First-principles data

According to r²SCAN, interstitial N at the coincidence interface of B20 CoSi(001) with Ti-terminated TiN(111) (most stable interstitial site, one solute atom per 1.15 nm², matched at 6:15 surface cells, rotated by 0°, TiN strained by 1.5% and -2.4%) (remark: not checked against measurements; an idealized interface, with no sites tried inside the TiN; the host has moments that may be an artifact; the interface was relaxed in a higher electronic state) has a segregation energy from the CoSi lattice interior, interstitial reference site (negative = stable segregation) of -3.70 eV.